Calculated properties

Formula  Symmetry  Case  Functional  Remark  Result
aragonite CaCO₃  -  -  r2SCAN meta-GGA  -  hole self-trapping energy 0.83 eV; depth of the self-trapped hole's level 2.15 eV
(213̄0) KMo₃Se₃ surface  P6₃/m, No. 176  -  r2SCAN+rVV10  -  work function 3.77 eV
CsMg₆Ti₁₁Cd₃ZnB₃₀  P3m1, No. 156  -  r2SCAN meta-GGA  -  density 4.60 g/cm³; energy above competing phases 64 meV/atom; cohesive energy 5.56 eV/atom; states at Fermi level 0.16 per eV per atom
La₇Sc₈ThO₂₄  Pm, No. 6  neutral oxygen-site vacancy (VO), in the oxygen-rich limit  r2SCAN meta-GGA  -  defect formation energy 6.64 eV
Pt₆InAl  P4/mmm, No. 123  -  r2SCAN+rVV10  -  density 17.82 g/cm³; energy above competing phases 8 meV/atom; cohesive energy 5.96 eV/atom; states at Fermi level 0.75 per eV per atom
(001) Rb₂Ti₂O₅ surface  C2/m, No. 12  -  r2SCAN meta-GGA  -  surface energy 0.34 J/m2
Li9NiCo5Si5O20  Pc  -  r2SCAN+U  -  bulk modulus 101 GPa
Hf2GeN4  Fd-3m  -  DFT (PBEsol)  -  volume 12.1 Å³/atom
La₂ScZr₄S₁₀  C2/m, No. 12  -  r2SCAN meta-GGA  -  net moment 0.00 μB/atom
Sr₃Au₄Al₄  I4̄3m, No. 217  -  r2SCAN meta-GGA  -  density 7.46 g/cm³; energy above competing phases 2 meV/atom; cohesive energy 3.73 eV/atom; states at Fermi level 0.76 per eV per atom
(011̄5) Ac₂MgGeO₆ surface  R3̄, No. 148  -  r2SCAN meta-GGA  -  surface energy 1.46 J/m2
LiCu₄Mg₅(SO₄)₅F₅  P1̄, No. 2  -  r2SCAN meta-GGA  -  net moment 0.00 μB/atom
Rb₇Cu₅Nb₄O₄Te₁₂  P4₂/mcm, No. 132  -  r2SCAN meta-GGA  -  volume 34.2 Å³/atom
Ir₂Si₃  P6₃/mmc, No. 194  -  r2SCAN meta-GGA  -  bulk modulus 210 GPa
CsLa3Ni8Ge8  P2/c  -  r2SCAN meta-GGA  -  density 6.95 g/cm³; energy above competing phases 37 meV/atom; cohesive energy 4.60 eV/atom; states at Fermi level 0.61 per eV per atom
Y2CoGe4  Amm2  -  r2SCAN meta-GGA  -  calculated band gap 0.00 eV
LiNd3CuHf(SO4)4(TeO3)4  P1  -  r2SCAN+U  -  bulk modulus 41 GPa
(101̄2) NiSn₄ surface  P3₁21, No. 152  NSP calculation  r2SCAN meta-GGA  -  work function 4.39 eV
Al₂WO₆  Pbcn, No. 60  -  r2SCAN meta-GGA  -  density 6.49 g/cm³; energy above competing phases 22 meV/atom; cohesive energy 6.42 eV/atom
MgCd₂ZnO₄  Imma, No. 74  nitrogen at the oxygen position (NO)  the study of a defect (r2SCAN, against HSE06's band edges)  -  defect's formation energy in mid-gap, under the growth that favours it 3.28 eV
Zn2VF6  P42/mnm  -  r2SCAN+U  -  volume 11.9 Å³/atom
Ag2Mg7SnTe10  P2  (111) surface  r2SCAN+rVV10  may be polar  surface energy 0.44 J/m2
GaAlGe₅O₁₃  P1̄, No. 2  -  r2SCAN+rVV10  -  bulk modulus 243 GPa
(100) PtTlSb surface  F4̄3m, No. 216  -  r2SCAN+rVV10  -  work function 4.25 eV
CsRbAgNbS₄  C2/c, No. 15  -  r2SCAN+rVV10  -  density-of-states mass of the electrons 5.33 mₑ; density-of-states mass of the holes 4.25 mₑ; electrons' least distance to the next band, among the states near their edge 0.01 eV; electron mass in the lightest direction 2.33 mₑ; electron mass in the heaviest direction 12.57 mₑ; distance from the electrons' edge to the other spin's 0.00 eV
Na₂Si₇As₆  C2/m, No. 12  -  HSE06 hybrid DFT  -  calculated least direct gap 1.20 eV
Be₃WN₄  P4̄3m, No. 215  -  HSE06 hybrid DFT  -  energy of formation -0.82 eV/atom
tetragonal LaOF  P4/nmm, No. 129  -  PBEsol, at the ground state's structure  -  estimated depth of Ce³⁺'s 5d level below the conduction band 0.52 eV
HgMo₂Se₄  P3̄m1, No. 164  -  HSE06 hybrid DFT  -  calculated least direct gap 0.81 eV; calculated band gap with spin-orbit coupling 0.79 eV
(011̄2) Ca₂CuAl₂Si₃ surface  P3m1, No. 156  -  DFT (PBEsol)  -  surface energy 0.84 J/m2
KSc4Zr4Nb2C9F2  R-3m  -  r2SCAN+rVV10  -  share of the equilibrium shape on its main form of face 66 %; elongation of the equilibrium shape 1; sphericity of the equilibrium shape 0.60; formation energy of a 5 nm particle -1.133 eV per atom
InI  Cmcm, No. 63  -  HSE06 hybrid DFT  -  calculated band gap 1.62 eV